Simulation summary

* orthorhombic Cu2CaO3 (space group Pmmn, #59), uniaxial strain ε = +1.5% along [100]: PBEsol+DMFT calculated energy gap 1.92 eV